{"formula": "zinc-blende CdTe", "sg": "F-43m", "xc": "HSEsol", "computed band gap [eV]": 1.5, "experimental value": "band gap = 1.5 eV (sphalerite, at Γ)"}